Calculations on Fe on Si's site in diamond cubic Si (Fd-3m) (charge 0, spin 2, about Cs symmetry, nucleus: Si with 4 Si at 2.35 to 2.36 Å, 5.94 Å from the atom with the most spin, mean of 2 alike) with r²SCAN on HSE06 geometries yield a local spin population from Voronoi analysis of 0.021 electrons.